Ti3Ni4Si4 (space group C2/m), neutral Ti vacancy (13-fold site), 33-atom cell, from the pure elements
functional: r2SCAN+rVV10
remark: doubtful: it includes the strain energy of another functional's geometry
E_form: 3.9 eV

Pt3Ag4 (space group R3), Mg substituting for Ag (site 1 of 2), 1 in 16
functional: vdW-DF3-opt2
density of states within about 0.4 eV of the Fermi energy: 0.611 states/eV per atom